DFT results

Compound  Space group  Method  Remark  Excess enthalpy over a mechanical mixture of C2/m Li₅SbO₅ and C2/m Na₅SbO₅ [meV per atom]
monoclinic Na₄LiSbO₅  Cm  AM05  doubtful: it includes the strain energy of another functional's geometry  30.88
Na3Li2SbO5  Cm  r²SCAN  -  37.42